Within DFT (r2SCAN), LaVO4 (P4/nbm) (at 1.5 GPa) is found to have an enthalpy with the I41/amd phase taken as zero of 52.18 meV per atom.